DFT results

| crystal | space group | theory | remark | ΔH_mix relative to SiO2 (P63/mmc) and GeO2 (P63/mmc) [meV per atom] |
|---|---|---|---|---|
| Si3GeO8 | #156 | revPBE+D3(BJ) | doubtful: the cell and its end members may not have kept one structure | 16.39 |
| SiGe3O8 | #156 | MACE-MPA-0+D3(BJ) (machine-learned potential) | doubtful: the cell and its end members may not have kept one structure | 8.327 |